formula; space group; case; functional; volume [Å³/atom]
Cs3TeO4Cl; P-43m; -; MACE-MPA-0 (machine-learned potential); 30.6
ZrB; Cmcm; -; LDA; 12.9
ordered InAs0.75Sb0.25; No. 160; -; MS-B86bl; 30.7
Lu-Zr compound LuZr4; No. 87; -; HSEsol; 23.6
ordered BBr0.5I2.5; No. 6; under 2 GPa pressure; optB88-vdW; 30.9
niobium carbide (Nb2C); No. 58; -; rev-vdW-DF2; 13.9
lanthanum silver arsenide (LaAgAs); No. 187; -; SevenNet-0 (machine-learned potential); 24.3
Mn-Fe-Ni-Ga compound MnFeNiGa; No. 216; under 2.5 GPa pressure; PBEsol; 11.2